Formula & System & Functional & Remark & Result \\
\hline
the reaction Rh(CH2CHCH2)3* → Rh(CH2CHCH2)2* + CH2CHCH2* on Rh(111) precovered with 1.9 CH2CHCH2 per nm² & 1.57 nm² cell & harmonic transition-state theory on r2SCAN+rVV10//rev-vdW-DF2 & the same calculation in rev-vdW-DF2 missed its lab check on clean surfaces' barriers; the barrier may be far too high, as the path may not begin at the reactant's lowest pose; DFT didn't follow the whole path; the slab's lower magnetic state isn't used; may be too fast, as any rise to the separated fragments isn't counted & log10 of the forward rate constant in s⁻¹ (200 °C) 3.7; log10 of the forward rate constant in s⁻¹ (300 °C) 5.4; log10 of the forward rate constant in s⁻¹ (400 °C) 6.5 \\
bond scission in MoO2Cl2* yielding MoO2Cl* + Cl* on Si-terminated Mo3Si(110) after adsorption of an additional 8.9 Si atoms nm⁻² & A = 1.35 nm² & harmonic transition-state theory on r2SCAN+rVV10//rev-vdW-DF2 & the same calculation in rev-vdW-DF2 missed its lab check on clean surfaces' barriers; an adsorbed state may be short-lived; no saddle, as the path falls straight to the products; may be too fast, as any rise to the separated fragments isn't counted & log10 of the forward rate constant in s⁻¹ (200 °C) 10.7; log10 of the forward rate constant in s⁻¹ (300 °C) 11.0; log10 of the forward rate constant in s⁻¹ (400 °C) 11.1 \\
Mo(PF3)* → Mo* + PF3* on the Mo/N-terminated β-Mo2N(001) surface & - & harmonic transition-state theory on RPBE//rev-vdW-DF2 & further bonds break past the saddle & log10 of the forward rate constant in s⁻¹ (200 °C) 8.3; log10 of the forward rate constant in s⁻¹ (300 °C) 8.9; log10 of the forward rate constant in s⁻¹ (400 °C) 9.4; log10 of the backward rate constant in s⁻¹ (300 °C, per site at unit coverages) 11.2 \\
reaction Al(CH3CH(CH2)CH3)(dmap)* → Al(CH3CH(CH2)CH3)* + dmap* on Al/Cu-terminated η2-CuAl(001) (axes b < c < a) & dmap: 1-dimethylamino-2-propoxide & harmonic transition-state theory on rev-vdW-DF2 & this method missed its lab check on barriers; DFT didn't follow the whole path & log10 of the forward rate constant in s⁻¹ (200 °C) -1.9; log10 of the forward rate constant in s⁻¹ (300 °C) 0.7; log10 of the forward rate constant in s⁻¹ (400 °C) 2.6; log10 of the backward rate constant in s⁻¹ (300 °C, per site at unit coverages) 3.9 \\
elementary step Si3H8* → SiH3SiH2* + SiH3* over the Si termination of CoSi2(111) in the presence of preadsorbed chlorine (9.0 atoms/nm²) & A = 1.12 nm² & harmonic transition-state theory on r2SCAN+rVV10//rev-vdW-DF2 & the same calculation in rev-vdW-DF2 missed its lab check on clean surfaces' barriers; the surface itself rearranges; may include a further rebuilding of the surface; only an estimate, as no saddle converged & log10 of the forward rate constant in s⁻¹ (200 °C) -15.9; log10 of the forward rate constant in s⁻¹ (300 °C) -10.7; log10 of the forward rate constant in s⁻¹ (400 °C) -7.1; log10 of the reaction probability per collision from the gas (300 °C, if the layer doesn't block it) -24.1 \\
the reaction AlCl3* → AlCl2* + Cl* on Al/Sc-terminated Al3Sc(111) precovered with 3.0 (Cp) per nm² & 2.03 nm² cell & harmonic transition-state theory on optB88-vdW//rev-vdW-DF2 & the same calculation in rev-vdW-DF2 missed its lab check on clean surfaces' barriers; the surface itself rearranges; the saddle has no imaginary mode on a rigid slab; may include a further rebuilding of the surface; may be too fast, as any rise to the separated fragments isn't counted & log10 of the forward rate constant in s⁻¹ (200 °C) 8.4; log10 of the forward rate constant in s⁻¹ (300 °C) 9.1; log10 of the forward rate constant in s⁻¹ (400 °C) 9.6 \\
the reaction AlF* + H* → Al* + HF* on Pt(111) & - & harmonic transition-state theory on rev-vdW-DF2 & this method missed its lab check on barriers; no saddle, and the path may rise further & log10 of the forward rate constant in s⁻¹ (200 °C, per site at unit coverages) -10.6; log10 of the forward rate constant in s⁻¹ (300 °C, per site at unit coverages) -6.0; log10 of the forward rate constant in s⁻¹ (400 °C, per site at unit coverages) -2.7; log10 of the backward rate constant in s⁻¹ (300 °C, per site at unit coverages) 13.1 \\
surface reaction MoOCl3_ads → MoOCl2_ads + Cl_ads on Mo(110) with 10.7 × 10¹⁴ cm⁻² of preadsorbed H & A = 1.12 nm² & harmonic transition-state theory on r2SCAN+rVV10//rev-vdW-DF2 & the same calculation in rev-vdW-DF2 missed its lab check on clean surfaces' barriers; it may split as it lands; the barrier may be too low, as DFT didn't follow the whole path; may be too fast, as any rise to the separated fragments isn't counted & log10 of the forward rate constant in s⁻¹ (200 °C) 9.4; log10 of the forward rate constant in s⁻¹ (300 °C) 10.1; log10 of the forward rate constant in s⁻¹ (400 °C) 10.5 \\
C2H2* → CHC* + H* on Ru/Si-terminated RuSi(110) (CsCl-type) with 14.4 Si per nm² already adsorbed & A = 0.97 nm² & harmonic transition-state theory on optB88-vdW//rev-vdW-DF2 & the same calculation in rev-vdW-DF2 missed its lab check on clean surfaces' barriers; the surface itself rearranges; an adsorbed state may be short-lived; the barrier may be too high, as the path starts above the reactants' lowest state; the barrier may be too low, as DFT didn't follow the whole path & log10 of the forward rate constant in s⁻¹ (200 °C) -6.7; log10 of the forward rate constant in s⁻¹ (300 °C) -3.2; log10 of the forward rate constant in s⁻¹ (400 °C) -0.7 \\
reaction CH3OH* + O* → CH3O* + OH* on Ru(0001) precovered with 5.9 O per nm² & A = 1.02 nm² & harmonic transition-state theory on rev-vdW-DF2 & this method missed its lab check on clean surfaces' barriers & log10 of the forward rate constant in s⁻¹ (200 °C, per site at unit coverages) 10.2; log10 of the forward rate constant in s⁻¹ (300 °C, per site at unit coverages) 10.7; log10 of the forward rate constant in s⁻¹ (400 °C, per site at unit coverages) 11.0; log10 of the backward rate constant in s⁻¹ (300 °C, per site at unit coverages) 12.7 \\
reaction IrCp(CO)2* → Ir(CO)2* + (Cp)* on Ir(211) precovered with 7.7 O per nm² & A = 1.82 nm² & harmonic transition-state theory on rev-vdW-DF2 & this method missed its lab check on clean surfaces' barriers; an adsorbed state may be short-lived; the barrier may be too high, as the path starts above the reactants' lowest state; no saddle was found on the path; may be too fast, as any rise to the separated fragments isn't counted & log10 of the forward rate constant in s⁻¹ (200 °C) 10.5; log10 of the forward rate constant in s⁻¹ (300 °C) 11.1; log10 of the forward rate constant in s⁻¹ (400 °C) 11.5 \\
elementary step WF6* → WF5* + F* on tetragonal WSi2(112) (Si termination) with N(CH3)2 pre-adsorbed at 3.2 per nm² & A = 1.24 nm² & harmonic transition-state theory on optB88-vdW//rev-vdW-DF2 & the same calculation in rev-vdW-DF2 missed its lab check on clean surfaces' barriers; may be too fast, as any rise to the separated fragments isn't counted & log10 of the forward rate constant in s⁻¹ (200 °C) 8.9; log10 of the forward rate constant in s⁻¹ (300 °C) 9.4; log10 of the forward rate constant in s⁻¹ (400 °C) 9.8 \\
Si2Cl6(ads) → SiCl2SiCl3(ads) + Cl(ads) on C54 TiSi2(111) (Si termination, CH3CH(CH3)O precoverage 3.7 nm⁻²) & A = 1.36 nm² & harmonic transition-state theory on RPBE//rev-vdW-DF2 & the surface itself rearranges; the barrier may be too low, as DFT didn't follow the whole path; may be too fast, as any rise to the separated fragments isn't counted; the reactant is unbound in this method, so this means little & log10 of the forward rate constant in s⁻¹ (200 °C) 1.2; log10 of the forward rate constant in s⁻¹ (300 °C) 3.3; log10 of the forward rate constant in s⁻¹ (400 °C) 4.8 \\
MoOBr2(ads) → MoOBr(ads) + Br(ads) on tetragonal MoSi2(110) (Mo/Si termination) & - & harmonic transition-state theory on RPBE//rev-vdW-DF2 & - & log10 of the forward rate constant in s⁻¹ (200 °C) 7.9; log10 of the forward rate constant in s⁻¹ (300 °C) 8.8; log10 of the forward rate constant in s⁻¹ (400 °C) 9.4; log10 of the backward rate constant in s⁻¹ (300 °C, per site at unit coverages) 6.9 \\
the reaction Ni(iPr-amd)2* → Ni(iPr-amd)* + iPr-amd* on Ni/Si-terminated NiSi(111) precovered with 3.9 CH3 per nm² & 1.54 nm² cell, iPr-amd: N,N'-diisopropylacetamidinate & harmonic transition-state theory on RPBE//rev-vdW-DF2 & an adsorbed state may be short-lived; the surface itself rearranges; the layer rearranges into a higher form than its reference, and a lower one may exist; a lower path may have been missed; may be too fast, as any rise to the separated fragments isn't counted; the reactant is unbound in this method, so this means little & log10 of the forward rate constant in s⁻¹ (200 °C) -18.9; log10 of the forward rate constant in s⁻¹ (300 °C) -14.2; log10 of the forward rate constant in s⁻¹ (400 °C) -11.0 \\
Hf(CH3O)(CH3)* → Hf(CH3)* + CH3O* on HfSi(210) (Si-term., b < c < a) & - & harmonic transition-state theory on r2SCAN+rVV10//rev-vdW-DF2 & the same calculation in rev-vdW-DF2 missed its lab check on barriers & log10 of the forward rate constant in s⁻¹ (200 °C) -5.6; log10 of the forward rate constant in s⁻¹ (300 °C) -2.4; log10 of the forward rate constant in s⁻¹ (400 °C) -0.1; log10 of the backward rate constant in s⁻¹ (300 °C, per site at unit coverages) 7.4 \\
reaction Ni(acac)2* → Ni(CH3C(O)CC(CH3)O)(acac)* + H* on Al/Ni-terminated NiAl(110) precovered with 11.0 H per nm² & 1.64 nm² cell, acac: acetylacetonate & harmonic transition-state theory on optB88-vdW//rev-vdW-DF2 & the same calculation in rev-vdW-DF2 missed its lab check on clean surfaces' barriers; may be too fast, as any rise to the separated fragments isn't counted & log10 of the forward rate constant in s⁻¹ (200 °C) -11.8; log10 of the forward rate constant in s⁻¹ (300 °C) -7.6; log10 of the forward rate constant in s⁻¹ (400 °C) -4.7; log10 of the reaction probability per collision from the gas (300 °C, if the layer doesn't block it) -8.7 \\
dissociation of adsorbed CH2CH2NCH2 into adsorbed C2H4 and CH2N on the Al-terminated Ni2Al3(10-11) surface & - & harmonic transition-state theory on optB88-vdW//rev-vdW-DF2 & the same calculation in rev-vdW-DF2 missed its lab check on barriers & log10 of the forward rate constant in s⁻¹ (200 °C) 4.9; log10 of the forward rate constant in s⁻¹ (300 °C) 6.5; log10 of the forward rate constant in s⁻¹ (400 °C) 7.6; log10 of the backward rate constant in s⁻¹ (300 °C, per site at unit coverages) -2.5 \\
reaction SiBr* → Br* + Si* on Si-terminated ZrSi2(021) (axes c < a < b) & - & harmonic transition-state theory on RPBE//rev-vdW-DF2 & - & log10 of the forward rate constant in s⁻¹ (200 °C) 4.3; log10 of the forward rate constant in s⁻¹ (300 °C) 5.8; log10 of the forward rate constant in s⁻¹ (400 °C) 6.8; log10 of the backward rate constant in s⁻¹ (300 °C, per site at unit coverages) 4.0 \\
reaction Ni(CH3NC(CH3)NCH2)(Me-amd)* → Ni(Me-amd)* + CH3NC(CH3)NCH2* on Ni(111) & Me-amd: N,N'-dimethylacetamidinate & harmonic transition-state theory on optB88-vdW//rev-vdW-DF2 & the same calculation in rev-vdW-DF2 missed its lab check on barriers; the barrier may be too low, as DFT didn't follow the whole path; DFT didn't follow the whole path & log10 of the forward rate constant in s⁻¹ (200 °C) 4.9; log10 of the forward rate constant in s⁻¹ (300 °C) 6.7; log10 of the forward rate constant in s⁻¹ (400 °C) 7.9; log10 of the backward rate constant in s⁻¹ (300 °C, per site at unit coverages) 5.3 \\
surface reaction Al(N(CH3)2)2(Me-amd)(ads) → Al(N(CH3)2)(Me-amd)(ads) + N(CH3)2(ads) on Al/Ru-terminated RuAl(110) & Me-amd: N,N'-dimethylacetamidinate & harmonic transition-state theory on r2SCAN+rVV10//rev-vdW-DF2 & the same calculation in rev-vdW-DF2 missed its lab check on barriers; the slab's lower magnetic state isn't used & log10 of the forward rate constant in s⁻¹ (200 °C) 8.0; log10 of the forward rate constant in s⁻¹ (300 °C) 8.9; log10 of the forward rate constant in s⁻¹ (400 °C) 9.4; log10 of the backward rate constant in s⁻¹ (300 °C, per site at unit coverages) 4.0; log10 of the reaction probability per collision from the gas (300 °C) 0.0 \\
AlHCl2(ads) → AlCl2(ads) + H(ads) on Al-terminated D023-ZrAl3(110) & - & harmonic transition-state theory on optB88-vdW//rev-vdW-DF2 & the same calculation in rev-vdW-DF2 missed its lab check on barriers & log10 of the forward rate constant in s⁻¹ (200 °C) 10.6; log10 of the forward rate constant in s⁻¹ (300 °C) 11.2; log10 of the forward rate constant in s⁻¹ (400 °C) 11.6; log10 of the backward rate constant in s⁻¹ (300 °C, per site at unit coverages) 12.0; log10 of the reaction probability per collision from the gas (300 °C) 0.0 \\
the reaction SiBrI* → SiBr* + I* on Si-terminated Mo5Si3(110) & - & harmonic transition-state theory on r2SCAN+rVV10//rev-vdW-DF2 & the same calculation in rev-vdW-DF2 missed its lab check on barriers & log10 of the forward rate constant in s⁻¹ (200 °C) 9.0; log10 of the forward rate constant in s⁻¹ (300 °C) 9.6; log10 of the forward rate constant in s⁻¹ (400 °C) 10.0; log10 of the backward rate constant in s⁻¹ (300 °C, per site at unit coverages) 3.7 \\
the reaction CoCp2* → Co(Cp)* + (Cp)* on Co/Si-terminated CoSi(100) precovered with 6.4 Cl per nm² & 1.56 nm² cell & harmonic transition-state theory on r2SCAN+rVV10//rev-vdW-DF2 & the same calculation in rev-vdW-DF2 missed its lab check on clean surfaces' barriers; includes a transfer of charge that depends on the cell, and is probably overstated; the energy of spin polarization is rev-vdW-DF2's; DFT didn't follow the whole path; the slab's lower magnetic state isn't used; may be too fast, as any rise to the separated fragments isn't counted; may be off by tenths of an eV, from the treatment of spin & log10 of the forward rate constant in s⁻¹ (200 °C) -13.2; log10 of the forward rate constant in s⁻¹ (300 °C) -8.7; log10 of the forward rate constant in s⁻¹ (400 °C) -5.5 \\
the reaction CH3CH2CH3* → CH3CHCH3* + H* on Al/Cu-terminated θ-CuAl2(101) & - & harmonic transition-state theory on r2SCAN+rVV10//rev-vdW-DF2 & the same calculation in rev-vdW-DF2 missed its lab check on barriers & log10 of the forward rate constant in s⁻¹ (200 °C) -1.1; log10 of the forward rate constant in s⁻¹ (300 °C) 1.2; log10 of the forward rate constant in s⁻¹ (400 °C) 2.8; log10 of the backward rate constant in s⁻¹ (300 °C, per site at unit coverages) 1.0; log10 of the reaction probability per collision from the gas (300 °C) -11.5 \\